Computed values

compound  space group  case  method  remark  result
SnNiPF  P4/mmm  pressurized to 8 GPa  PET-OMat-S (machine-learned potential)  -  volume per atom 15.7 Å³ per atom
CuBiCl4  R-3m  -  GGA-PBE  -  electron effective mass 1.01 m_e
LiPtGaCl6  P-31c  -  r²SCAN  -  volumetric mass density 4.449 g/cc; mean nearest-neighbour (NN) spacing 2.418 angstrom; lattice parameter a 6.133 angstrom; unit-cell edge length c 11.10 angstrom; average Pt-site bond length (6 nearest neighbors) 2.510 angstrom
Sc₂PbZrO₆ (scandium lead zirconium oxide)  Pmn2₁  +4.5% [100] uniaxial strain, lateral dimensions fixed  GGA-PBE  doubtful  electron effective mass 2.45 m_e